When an O atom (bonded to 3 Ga; 2.79 Å from the defect) (the higher in coupling of 2 such) at an O vacancy with two H 3.4 and 5.8 Å away (charge +2; as one H on metal and a hydroxyl; the missing O was bonded to 2 Ga and 1 Zn; the metals nearest to the vacant site are Ga at 1.7 Å, Ga at 2.0 Å, Zn at 2.2 Å, Ga at 3.3 Å and Zn at 3.4 Å) in a-GaZnO (Ga:Zn = 2:1) is calculated with HSE06 on r²SCAN geometries (remark: such values missed their lab check; a learned potential made the glass; includes a lasting rearrangement of the glass), the ¹⁷O quadrupole coupling C_Q (eQV_zz/h) is 6.64 MHz.
We ran HSE06 on r²SCAN geometries on an O atom (bonded to 2 Ga and 1 Zn; 3.00 Å from the defect) at interstitial H (charge -1; as H on metal; nearest metals Zn at 1.7 Å, Ga at 2.0 Å, In at 2.2 Å, In at 2.3 Å and Zn at 2.9 Å) in amorphous indium gallium zinc oxide with an atomic ratio of In:Ga:Zn = 2:3:1 (remark: such values missed their lab check; a learned potential made the glass; usually not the lowest form at this charge) and found that its ¹⁷O quadrupole coupling C_Q (eQV_zz/h) is 5.06 MHz.
When an O atom (bonded to 2 Ga and 1 Zn; 3.16 Å from the defect) at interstitial H (charge -1; as a hydroxyl; nearest metals Zn at 2.4 Å, Zn at 2.5 Å, Ga at 2.6 Å, Zn at 2.7 Å and Ga at 2.9 Å) in a-GaZnO (Ga:Zn = 1:1) is calculated with LAK on r²SCAN geometries (remark: such values missed their lab check; a learned potential made the glass; metals trap two of the electrons; the sign means little, as η is near 1), the ¹⁷O quadrupole coupling C_Q (eQV_zz/h) is -5.32 MHz.
We ran LAK on r²SCAN geometries on an O atom (bonded to 2 Ga; 3.86 Å from the defect) at interstitial H (charge +1; as a hydroxyl; nearest metals Ga at 2.5 Å, Ga at 2.6 Å, In at 2.7 Å, Ga at 3.2 Å and Ga at 3.4 Å) in a-InGaO (In:Ga = 1:5) (remark: such values missed their lab check; a learned potential made the glass; includes a lasting rearrangement of the glass) and found that its ¹⁷O quadrupole coupling C_Q (eQV_zz/h) is -7.03 MHz.
When an O atom (bonded to 3 In and 1 Ga; 3.61 Å from the defect) at an O vacancy with one H 2.5 Å away (charge -1; as H on metal; the missing O was bonded to 4 In; the metals nearest to the vacant site are In at 1.9 Å, In at 2.0 Å, In at 2.5 Å, In at 2.7 Å and Ga at 3.6 Å) in low-density a-InGaZnO<sub>4</sub> (ρ = 5.53 g/cm³) is calculated with LAK on r²SCAN geometries (remark: such values missed their lab check; a learned potential made the glass; metals trap two of the electrons, and in HSE06 such forms are almost never as stable as charge +1; includes a lasting rearrangement of the glass), the ¹⁷O quadrupole coupling C_Q (eQV_zz/h) is 2.79 MHz.
We ran HSE06 on r²SCAN geometries on an O atom (bonded to 1 In and 2 Ga; 2.81 Å from the defect) at an O vacancy holding two H (charge +2; as one H on metal and a hydroxyl; the missing O was bonded to 3 Ga; nearest metals Ga at 2.0 Å, Ga at 2.1 Å, Ga at 2.3 Å, Ga at 2.8 Å and Ga at 3.1 Å) in amorphous In-Ga oxide (In:Ga = 1:2) (remark: such values missed their lab check; a learned potential made the glass) and found that its ¹⁷O quadrupole coupling C_Q (eQV_zz/h) is 6.18 MHz.
When an O atom (bonded to 3 Ga; 2.96 Å from the defect) at interstitial H (charge +1; as a hydroxyl; nearest metals Ga at 2.4 Å, In at 2.7 Å, Ga at 3.0 Å, Zn at 3.1 Å and Ga at 3.4 Å) in amorphous indium gallium zinc oxide with an atomic ratio of In:Ga:Zn = 1:4:1 is calculated with HSE06 on r²SCAN geometries (remark: such values missed their lab check; a learned potential made the glass), the ¹⁷O quadrupole coupling C_Q (eQV_zz/h) is 4.53 MHz.